Computed values

Task: estimate the HSE06 (relaxed in HSE06) result for H interstitial in low-density amorphous InGaZnO4 (5.53 g/cm³) (remark: a learned potential made the glass; not checked against measurements; only 11 of 32 sites gave a value; in r2SCAN it would probably ionise first at some sites; a larger cell would probably lower r2SCAN's barrier at some sites).
Answer: standard deviation over sites of the lowest single-hop barrier, charge -1, from H on metal to a hydroxyl 0.33 eV

Q: What does hybrid DFT (HSE06) give for O-vacancy defect in a-In-Ga-Zn-O of metal composition In:Ga:Zn = 3:1:1 (atomic) (remark: a learned potential made the glass; not checked against measurements)?
A: The standard deviation over sites of the lowest single-hop vacancy migration barrier, charge +2 is 0.32 eV.

Q: What does HSE06 (relaxed in HSE06) give for H_i defect in amorphous In-Ga-Zn oxide, cation ratio In:Ga:Zn = 2:3:1 (remark: a learned potential made the glass; not checked against measurements; in r2SCAN it would probably ionise first at some sites)?
A: The standard deviation over sites of the lowest single-hop migration barrier for H moving between metal atoms, charge state -1 is 0.36 eV.

Q: What does hybrid DFT (HSE06) give for H_i defect in amorphous In-Ga-Zn oxide, cation ratio In:Ga:Zn = 1:1:4 (remark: a learned potential made the glass; not checked against measurements; in r2SCAN it would probably ionise first at some sites)?
A: The standard deviation over sites of the lowest single-hop migration barrier for H moving between metal atoms, charge state -1 is 0.30 eV.